DFT results

the reaction CH3CH2I* → CH2CH2I* + H* on Rh(111) precovered with 1.3 hfac per nm², 1.57 nm² cell, hfac: hexafluoroacetylacetonate / harmonic transition-state theory on RPBE//rev-vdW-DF2 (remark: any barrier to entering the layer is left out; further bonds break past the saddle) / log10 of the unblocked reaction probability per gas-surface encounter at 300 °C (no blocking by the layer) -8.4
the reaction H2O* → OH* + H* on Ru(10-15) precovered with 5.9 C2H5 per nm², 1.35 nm² cell / harmonic transition-state theory on rev-vdW-DF2 (remark: this method missed its lab check on clean surfaces' barriers; the layer has a lower arrangement that the search missed; the search may have missed a lower arrangement of the layer; any barrier to entering the layer is left out) / log10 of the unblocked reaction probability per gas-surface encounter at 300 °C (no blocking by the layer) -4.2
surface reaction BH₃_ads → BH₂_ads + H_ads on Ir(211) with 14.6 × 10¹⁴ cm⁻² of preadsorbed F, slab cell with a surface area of 1.09 nm² / harmonic transition-state theory on RPBE//rev-vdW-DF2 (remark: the layer has a lower arrangement that the search missed; the barrier may be far too high, as the path may not begin at the reactant's lowest pose; the saddle has no imaginary mode on a rigid slab; the layer rearranges into a higher form than its reference, and a lower one may exist; any barrier to entering the layer is left out; the saddle is mainly another motion than the bond's breaking) / log10 of the unblocked reaction probability per gas-surface encounter at 300 °C (no blocking by the layer) -0.7
surface reaction MoOCl₄_ads → MoCl₄_ads + O_ads on Mo(321) with 5.4 × 10¹⁴ cm⁻² of preadsorbed Al, slab cell with a surface area of 1.11 nm² / harmonic transition-state theory on optB88-vdW//rev-vdW-DF2 (remark: the same calculation in rev-vdW-DF2 missed its lab check on clean surfaces' barriers; may be too fast, as any rise to the separated fragments isn't counted) / base-10 logarithm of the reactive sticking coefficient at 300 °C 0.0